Q: What does r2SCAN+rVV10 give for 1T-Lu2CCl2?
A: The ρ is 7.16 g/cm3, the energy relative to competing phases is -50 meV/atom and the atomisation energy per atom is 5.78 eV per atom.

Task: estimate the DFT-r2SCAN result for Cs2RbBiF6 (Fm-3m).
Answer: ρ 4.74 g/cm3, energy relative to competing phases 19 meV/atom and atomisation energy per atom 3.79 eV per atom

Task: estimate the optB86b-vdW result for Pb2HgBr6 (R-3).
Answer: ρ 6.09 g/cm3 and energy relative to competing phases 31 meV/atom

Q: What does DFT-r2SCAN give for K3Au5Cd2 (Cmmm)?
A: The ρ is 7.85 g/cm3, the energy relative to competing phases is 44 meV/atom, the atomisation energy per atom is 2.47 eV per atom and the DOS(EF) is 0.31 per eV per atom.